## Hg₂Zn₃S₂Se₃ [Imm2]
r2SCAN results
formation energy: -0.62 eV/atom